Computed values

Formula	Space group	Case	Theory	Remark	Result
gas-phase reaction GeMe3F → GeMe3 + F	-	-	CCSD(T)//PBE0-D3(BJ)	-	bond dissociation enthalpy (BDE) at 298 K 560.9 kJ mol⁻¹
free-standing (101) slab of polar orthorhombic (Pca21) HfO2 with 8 cation layers	-	polar direction [001], HCl taken up on top and bottom (3 each per 36 Å² cell), faces identified by the polarization of the freshly cut slab	r2SCAN+rVV10	not checked against measurements; the film left that phase as it relaxed, and what it became depends on the search	layer-averaged cation Bader charge (cation layer 7, numbered from the positive face of the polarisation) 2.68 e; layer-averaged cation Bader charge (cation layer 8, numbered from the positive face of the polarisation) 2.61 e
Ru	P63/mmc, no. 194	S replacing Ru at the I2 fault, (0001) plane,	r2SCAN	not checked against measurements; a lower structure may be missing	segregation energy at the site closest to the fault plane (negative = bound) -0.650 eV
gaseous Ta(O)Me3	-	name: trimethyloxotantalum	ωB97M-V without VV10//ωB97X-D3(BJ)	not checked against measurements	rotationally averaged electronic polarisability in the static limit 12.4 Å3
Ti(N(CH3)2)4 adsorbed on Si/Ti-terminated C54-TiSi2(131) (axes a < b < c)	-	-	detailed balance with unit sticking on optB88-vdW//rev-vdW-DF2	the same calculation in rev-vdW-DF2 missed its lab check on binding energies; some starts fell apart, so it may be short-lived	log10(kd/s⁻¹) for desorption at 200 °C -5.4; log10(kd/s⁻¹) for desorption at 300 °C -0.2; log10(kd/s⁻¹) for desorption at 400 °C 3.4
the gas-phase dissociative ionization e⁻ + Mg(iPr)Cl → Mg(iPr)⁺ + Cl + 2 e⁻	-	-	ωB97M-V//ωB97X-D3(BJ)	not checked against measurements	thermochemical threshold at 0 K 11.15 eV
monoclinic P21/c HfO2 co-doped with In (12.5%) and Nb (12.5%) on the cation sublattice	-	unstressed, disorder represented by a single Hf24In4Nb4O64 quasirandom cell	r2SCAN+rVV10	not checked against measurements	pseudocubic lattice parameter, shortest axis 5.084 angstrom; length of the middle pseudocubic axis 5.180 angstrom; longest pseudocubic lattice constant 5.254 angstrom
a-In–Ga–Zn–O with cation ratio In:Ga:Zn = 3:2:1	-	Zn atom (neighbours O at 1.94, 2.04, 2.10 and 2.10 Å; nearest metal Ga at 2.81 Å; 3.31 Å from the defect) at an O vacancy holding one H (charge 0; as H on metal; the missing O was bonded to 2 In and 1 Ga; nearest metals Ga at 1.9 Å, In at 2.0 Å, In at 2.3 Å, Ga at 3.3 Å and Zn at 3.4 Å)	r2SCAN	a learned potential made the glass; it may ionize in a larger cell; this form is never the stable one in HSE06	integrated s spin density within the atom's PAW sphere 0.012 electrons; l = 1 projected spin population in the atom's PAW augmentation sphere 0.016 electrons; d-orbital spin population in the atom's PAW sphere 0.019 electrons
Al in place of Hf paired with a vacancy of O at the 180° domain wall on (100) in polar orthorhombic (Pca21) Hf0.5Zr0.5O2	-	with the tetragonal pattern reversed and the polar layers in register, cations ordered in planes that alternate along c, charge +1, defect at (0, 0, 0) and (0.25, -0.25, 0.25) of the non-polar parent's cell, 3-fold O site, one defect per 51 Å² of wall, wall moving with oxygen crossing the cation plane	r2SCAN+rVV10	not checked against measurements	energy barrier for moving the defect-free domain wall over the same wall area 0.112 eV
pair of bare Mo(110) and, as its reference, amorphous Ta2O5 with 4.7 OH/nm²	-	initial uptake of MoO2Cl2 after the inhibitor aniline (100 Pa; a full layer wherever it stays), precursor supplied at 10 Pa	transition-state theory on r2SCAN+rVV10 (no better than guessing on published processes)	this method missed its lab check on sticking probabilities; first steps on ideal surfaces, not a film's selectivity; one patch of a glass that a learned potential made; the limits are for a further step that takes 1 s or no time; the slab has a lower form; this approach missed its lab check on selectivity; uptake on Mo(110) may be too high	log10 uptake-rate ratio, Mo(110) over Ta2O5, at 250 °C (lower bound) 5.7; log10 uptake-rate ratio, Mo(110) over Ta2O5, at 400 °C (lower bound) 2.4; log10 uptake-rate ratio, Mo(110) over Ta2O5, at 550 °C (lower bound) 2.1; upper limit of log10(R_Mo(110)/R_Ta2O5) for uptake at 250 °C 22.4; upper limit of log10(R_Mo(110)/R_Ta2O5) for uptake at 400 °C 21.6; upper limit of log10(R_Mo(110)/R_Ta2O5) for uptake at 550 °C 20.9
hydroxylated α-Al2O3(0001) slab carrying 15.3 bridging OH groups per square nanometer of surface	-	C atom (in C6H17HfN2O; bonded to 3 H and N; one of 2 alike) of the adsorbed product of the step O-Hf(NEtMe)3* + H2O → O-Hf(NEtMe)2(OH)* + HNEtMe (earlier: Hf(NEtMe)4 binds at O-H and loses NEtMe as HNEtMe), 0.73 nm⁻² coverage	HSE06 ΔSCF on r2SCAN+rVV10 geometries	its lab check passed, but had no case like this; the product may have lower forms	carbon 1s ionisation energy referred to the adsorbate-free surface's vacuum level after calibration against a single measured line 289.49 eV
amorphous In-Ga-Zn oxide (In:Ga:Zn = 3:1:2)	-	In atom (bonded to 5 O; 3.87 Å from the defect) at an O vacancy (charge 0; the missing O was bonded to 3 In; nearest metals In at 1.8 Å, In at 1.8 Å, In at 2.1 Å, Ga at 3.6 Å and Zn at 3.7 Å)	HSE06 on r2SCAN geometries	such values missed their lab check, which had only other elements; a learned potential made the glass	quadrupole coupling constant C_Q of ¹¹⁵In 252 MHz
the gas-phase reaction AsH2(OEt) → AsH + EtOH	-	-	PBE0-D3(BJ)	not checked against measurements	ΔH_rxn at 298 K 134.6 kJ mol⁻¹; reaction entropy at 298 K and 1 bar 153 J/(mol K)
AlNi	Pm-3m, no. 221	Cl bound to the Al vacancy, Cl neighbouring 8 Ni and 5 Al, vacancy creation included, Cl from HCl precursor giving off H2, Al removed to its elemental phase	r2SCAN	not checked against measurements	E_sol (no ZPE) 5.08 eV; heat of solution with zero-point correction 5.06 eV
asymmetric (0 1 -3)/(0 2 -1) GB (θ = 44°) in NiSi with the MnP structure	-	-	r2SCAN	not checked against measurements	EGB 0.96 J/m2
wurtzite Al0.67Sc0.33N with Zn on 18.8% of the cation sites and compensating vacancies on 6.25% of the N sites	-	stress-free, one quasi-random Al23Sc16Zn9N45 cell, uniform polarization reversal through the layered hexagonal structure	HSE06 on r2SCAN+rVV10 geometries	not checked against measurements	polarization switching barrier 44.7 meV per formula unit
clean W(110)	-	reaction [O]* + MoCl5 → Cl* + [O]MoCl4 at a full inhibitor layer of butanoic acid (bound by nPrCOOH → C4H7O* + O* + ½ H2; 4.0 per nm²), supercell area of 1.48 nm²	rev-vdW-DF2//r2SCAN+rVV10	not checked against measurements; an unconfirmed saddle	energy of the transition state with respect to the separated reactants -1.01 eV; Ea from the adsorbed state 0.11 eV
free-standing (011) slab of polar orthorhombic (Pca21) Hf0.5Zr0.5O2 with 8 cation layers	-	polar c axis, alternating Hf and Zr planes, 1×2 supercell, 1 F⁻ adsorbed on the positive surface and 1 O replaced by F on the negative surface per 75 Å² cell	r2SCAN+rVV10	not checked against measurements	average bond distance in metal layer 1 counting from the positively polarised surface 2.098 angstrom; average bond distance in metal layer 2 counting from the positively polarised surface 2.141 angstrom; average bond distance in metal layer 3 counting from the positively polarised surface 2.122 angstrom; average bond distance in metal layer 4 counting from the positively polarised surface 2.133 angstrom; average bond distance in metal layer 5 counting from the positively polarised surface 2.124 angstrom; average bond distance in metal layer 6 counting from the positively polarised surface 2.125 angstrom
a Si dangling bond (backed by two N and one O) near the interface of Si4O5N2 on Si(001)	-	1.9 Å into the amorphous Si4O5N2 from interface 1, total charge 0, reaction: Si-H + H′2 → Si-H′ + HH′	r2SCAN	one path at one site in one model; not checked against measurements	Ea (forward) 2.73 eV; reverse activation energy 2.74 eV; reaction energy -0.01 eV
gas-phase fragmentation of the TeHF⁻ anion to TeF⁻ and atomic hydrogen	-	-	ωB97M-V//ωB97X-D3(BJ)	not checked against measurements	dissociation energy D_0 1.66 eV
alpha-quartz SiO2	P3221, no. 154	substitutional As impurity at the O site, charge state -1	r2SCAN	-	mean Bader charge on 2 O atoms at 3.4 Å from the defect centre -1.62 e; Bader effective charge of an individual Si atom at a distance of 3.5 Å from the defect center 3.22 e; Bader effective charge of an individual O atom at a distance of 4.7 Å from the defect center -1.61 e
clean Mo(110)	-	bis(acetylacetonato)dioxomolybdenum adsorbed on a full inhibitor layer of butanethiol (bound by BuSH → C4H9S* + ½ H2; 5.9 per nm²), less one molecule per cell,, surface cell area 1.54 nm², p = 10 Pa	transition-state theory on r2SCAN+rVV10	not checked against measurements; with estimated vibrations	log10(equilibrium coverage) of the molecularly adsorbed species at 250 °C, as a fraction of sites and with reactions neglected -7.2
tetragonal (P42/nmc) Hf0.5Zr0.5O2 with Ba on 6.25% of the cation sites and compensating vacancies on 3.12% of the O sites	-	clamped to the polar phase's (001) plane at +2% biaxial strain, in its own lowest orientation, one quasi-random Hf15Zr15Ba2O62 cell	r2SCAN+rVV10	not checked against measurements; the tetragonal cell is distorted, and is tetragonal only on average	pseudocubic lattice parameter, shortest axis 5.067 angstrom; length of the middle pseudocubic axis 5.136 angstrom; longest pseudocubic lattice constant 5.403 angstrom
a-In–Ga–Zn–O with cation ratio In:Ga:Zn = 1:2:1	-	O atom (bonded to 1 In, 2 Ga and 1 Zn; 3.96 Å from the defect) at an O vacancy holding one H (charge +1; as H on metal; the missing O was bonded to 1 In and 2 Ga; nearest metals Ga at 1.9 Å, In at 2.0 Å, Ga at 2.9 Å, In at 3.1 Å and Zn at 3.3 Å)	HSE06 on r2SCAN geometries	such values missed their lab check; a learned potential made the glass; includes a lasting rearrangement of the glass	¹⁷O quadrupole coupling constant (C_Q) 4.54 MHz
ZrO2:Si (Pca2₁, Si on 6.25% of cation sites)	-	ε = -1% (biaxial), (001) film, Zr30Si2O64 SQS supercell, uniform P reversal along the tetragonal-mediated path	LDA	the same calculation in r2SCAN+rVV10 missed its lab check; real films switch at far lower fields	intrinsic coercive field from max. dE/dP along the path, forward switching 10.4 MV/cm; intrinsic coercive field from the maximum slope of the switching path, backward 14.4 MV/cm
cubic diamond (C)	-	Pd on a lattice site, μi = μi(pure element) for every species	r2SCAN with HSE06 band edges	not converged with the cell's size; not checked against measurements	defect formation energy with EF halfway between the VBM and CBM 12.15 eV; defect charge state q (EF at midgap) 0.00 e
first transition state in the aqueous cleavage of the Si-N bond of Si(NH2)3-NHSi(NH2)3 (a cluster model of silicon nitride) by acid hydrolysis with H3O⁺	-	3 further explicit waters, etchant at 1 mol/L, associative path; at this point: Si-O forms	B3LYP-D4/C-PCM	-	Si(central)–N(leaving) bond length 1.704 angstrom; imaginary frequency magnitude 130 1/cm; length of the forming Si–O bond 2.331 angstrom; angle of the bond being formed to the leaving-group bond 86 °
organosilicate glass (SiCOH) with 25% of its bridges as Si-CH2-Si (Si32C16O48H32 model)	-	one Cl2 molecule, at the bottleneck window of one cell, a ring made up of 8 Si, 1 C and 7 O, centered 1.45 Å from the nearest atom of the guest-free glass, shortest contact r(Cl···H) = 2.40 Å	PBE0-D3(BJ) on r2SCAN+rVV10 geometries	not checked against measurements; the glass is a bond-switching model; for the intact gas, which may also react with the glass	activation energy for permeation, from the gas phase to the top of the easiest path through the glass 0.74 eV; diffusion energy barrier ΔE_diff (top of the easiest pathway through the glass, with the lowest-energy site as zero) 1.24 eV
orthorhombic (Pca2_1) HfO2(001) ferroelectric capacitor with Pd(111) electrodes at zero bias	-	8 cation planes thick, fcc Pd strained to fit the film, abrupt single-domain model, polarization counted from cubic fluorite, planes counted from the interface that the polarization points away from	r2SCAN+rVV10	not checked against measurements; the electrode is strained by up to 5.3%; an electrode reconstructed	out-of-plane polar cation–anion displacement in cation layer 2 0.31 angstrom; out-of-plane polar cation–anion displacement in cation layer 3 0.32 angstrom; out-of-plane polar cation–anion displacement in cation layer 4 0.32 angstrom; out-of-plane polar cation–anion displacement in cation layer 5 0.32 angstrom; out-of-plane polar cation–anion displacement in cation layer 6 0.33 angstrom; out-of-plane polar cation–anion displacement in cation layer 7 0.35 angstrom
gaseous CoCp(CO)(N2)	-	name: carbonyl(cyclopentadienyl)(dinitrogen)cobalt	B2GP-PLYP-D3(BJ)//ωB97X-D3(BJ)	a ground state's spin is unsure	ΔE_elec(triplet − singlet) 1.18 eV
monoclinic (P21/c) Hf0.5Zr0.5O2 with Ca on 3.12% of the cation sites and compensating vacancies on 1.56% of the O sites	-	clamped to the polar phase's (111) plane at +2% biaxial strain, in its own lowest orientation, one quasi-random Zr16Hf15CaO63 cell	r2SCAN+rVV10	-	Bader charge of Ca (average) 1.57 e; Bader charge of Hf (average) 2.72 e; Bader charge of Zr (average) 2.67 e; Bader charge of O (average) -1.35 e
wurtzite AlN	P63mc	B on Al's site next to C on N's site, in its lowest form at each charge	HSE06	not checked against measurements	Fermi level above EV at which the stable charge state changes between +2 and 0, for a hydrostatic volume change of -1.5% 1.058 eV; Fermi level above EV at which the stable charge state changes between +2 and 0, for a hydrostatic volume change of +1.5% 1.175 eV; CTL (+2/0) referenced to the valence band edge, +2% in-plane biaxial strain on (001) 0.950 eV; thermodynamic transition level (+2/0) relative to the valence band maximum, uniaxial stress along [100] giving -1% strain, energetically preferred orientation 1.180 eV; thermodynamic transition level (+2/0) relative to the valence band maximum, uniaxial stress along [100] giving +1% strain, energetically preferred orientation 1.095 eV